Crystal & Symmetry & Case & Functional & Result \\
\hline
tetragonal Y2CoAg & P4/mmm & Ni_Co center, 1 of 8 replaced & BEEF-vdW & density of states within about 0.4 eV of the Fermi level 0.755 states/eV per atom; spin polarisation near the Fermi level -2.38 %; net spin moment of the cell 3.727 μB; largest spin moment on one atom 0.918 μB \\
orthorhombic Ir2Si & Pnma & - & SCAN+rVV10 & density of states within about 0.4 eV of the Fermi level 0.425 states/eV per atom \\
tetragonal Ti3InAl2 & P4/mmm & - & DFT-PBEsol & density of states within about 0.4 eV of the Fermi level 0.851 states/eV per atom \\
Y5C & R-3m & neutral C vacancy, 24-atom cell & DFT-r2SCAN & density of states within about 0.4 eV of the Fermi level 1.288 states/eV per atom \\